Crystal	Symmetry	Functional	Density [g/cm³]	Energy above competing phases [meV/atom]
monoclinic Na2 Ni5 O10	C2/m	r2SCAN+U	4.32	12